Calculated properties

Sr2AgAuAsPO8 [Amm2]; WC; hole effective mass mh* harmonically averaged over directions: 1.554 m_e; ΔH_mix relative to Sr2Ag2AsPO8 (Amm2) and Sr2Au2AsPO8 (Amm2): 3.099 meV/atom